First-principles data

TlPbVS4 in I222 by DFT-PBE -> magnetic moment 0.00 Bohr magnetons per atom
Cs$_2$NiO$_4$ in Pnma by r²SCAN+U -> magnetic moment 0.00 Bohr magnetons per atom
Sc2NiAs in P21/m by DFT (r2SCAN) -> magnetic moment 0.10 Bohr magnetons per atom
BaAg$_2$GeS$_4$ in I222 by DFT (r2SCAN) -> magnetic moment 0.00 Bohr magnetons per atom
SiP2 in P-3m1 by r²SCAN+rVV10 -> magnetic moment 0.00 Bohr magnetons per atom
YbClF in P4/nmm by DFT-PBE -> magnetic moment 0.00 Bohr magnetons per atom
TiNiAl$_2$ in Cmcm by DFT (r2SCAN) -> magnetic moment 0.00 Bohr magnetons per atom
CaCu$_2$O$_3$ in Pmmn by DFT (r2SCAN) -> magnetic moment 0.00 Bohr magnetons per atom
K$_2$LiNiH$_6$ in Fm$\bar{3}$m by DFT-PBE -> magnetic moment 0.00 Bohr magnetons per atom
Mg$_3$OCl$_4$ in Ima2 by DFT-PBE -> magnetic moment 0.00 Bohr magnetons per atom
NiZrF6 in R-3 by DFT (r2SCAN) -> magnetic moment 0.00 Bohr magnetons per atom
BaLu$_2$F$_8$ in C2/m by hybrid DFT (HSE06) -> magnetic moment 0.00 Bohr magnetons per atom
Na$_2$MnGeO$_4$ in Pc by r²SCAN+rVV10 -> magnetic moment 0.00 Bohr magnetons per atom
Ba$_2$ZrTeO$_6$ in R$\bar{3}$ by DFT (r2SCAN) -> magnetic moment 0.00 Bohr magnetons per atom
cubic K$_2$AgSbCl$_6$ by r²SCAN+rVV10 -> magnetic moment 0.00 Bohr magnetons per atom
Gd2S3 in Pnma by DFT (r2SCAN) -> magnetic moment 0.00 Bohr magnetons per atom
BaCdAu$_2$(CN)$_6$ in P1 by DFT-PBEsol -> magnetic moment 0.00 Bohr magnetons per atom
Li$_3$Mn$_2$Nb$_3$O$_{12}$ in R3 by DFT (r2SCAN) (remark: the magnetic order is undecided) -> magnetic moment 0.10 Bohr magnetons per atom
LuOBr in P4/nmm by r²SCAN+rVV10 -> magnetic moment 0.00 Bohr magnetons per atom
CaMn(BO3)2 in R-3 by r²SCAN+U -> magnetic moment 0.00 Bohr magnetons per atom
Tl4PbTe3 in I4/mcm by DFT-PBE -> magnetic moment 0.00 Bohr magnetons per atom
CsAg2P4 in I4/mmm by DFT (r2SCAN) -> magnetic moment 0.00 Bohr magnetons per atom
Zr$_2$FeCoSb$_2$ in P$\bar{4}$m2 by DFT-PBE -> magnetic moment 0.17 Bohr magnetons per atom
tetragonal Pt$_2$MnGa by DFT-PBE -> magnetic moment 0.00 Bohr magnetons per atom
NaBF$_4$ in P6$_4$22 by DFT-PBE -> magnetic moment 0.00 Bohr magnetons per atom
MnFeInO$_4$ in R3m by r²SCAN+U -> magnetic moment 0.00 Bohr magnetons per atom
GdHfN$_2$ in Fd$\bar{3}$m by DFT-PBE -> magnetic moment 0.00 Bohr magnetons per atom
Cr$_2$TiO$_6$ in P4$_2$/mnm by DFT (r2SCAN) -> magnetic moment 0.44 Bohr magnetons per atom
Mn$_2$NiBe in P4mm by r²SCAN+rVV10 -> magnetic moment 0.00 Bohr magnetons per atom
Li$_2$ZnSiS$_4$ in I$\bar{4}$ by r²SCAN+rVV10 -> magnetic moment 0.00 Bohr magnetons per atom
ThSnBr$_6$ in P$\bar{1}$ by r²SCAN+rVV10 -> magnetic moment 0.00 Bohr magnetons per atom
GdLuOsPt in F$\bar{4}$3m by DFT (r2SCAN) -> magnetic moment 1.74 Bohr magnetons per atom